{"compound": "Sc–Si(100) interface", "method": "r2SCAN with HSE06 band edges", "electron barrier height [eV]": 0.18, "hole barrier height [eV]": 0.94, "experiment": "Sc on Si: Schottky barrier for electrons = 0.3 eV (lightly doped n-type, diode saturation current); Sc on Si (amorphous, a-Si:H): Schottky barrier for holes = 0.97 eV (film, hydrogenated amorphous Si, p-type, no intentional insulating layer, dark I-V)"}
{"compound": "Fe2B(001) deposited on ZnSiN2(010)", "method": "r2SCAN+rVV10 with HSE06 band edges", "remark": "this method failed a lab check: a barrier's change between two metals on one substrate", "electron barrier height [eV]": 1.83, "hole barrier height [eV]": 3.05}
{"compound": "Ti2C(110) deposited on cubic C(110)", "method": "r2SCAN+rVV10 with HSE06 band edges", "remark": "this method failed a lab check: a barrier's change between two metals on one substrate", "electron barrier height [eV]": 4.36, "hole barrier height [eV]": 0.95}
{"compound": "Se_Si at the A-type NiSi2/Si(111) interface", "system": "incorporated dose: 1.95x10^14 at/cm2", "method": "DFT-r2SCAN", "remark": "a lone dopant may differ; an idealized interface; this method failed its lab check", "Schottky barrier height for electrons, φBn [eV]": 0.24, "SBH for holes [eV]": 0.54}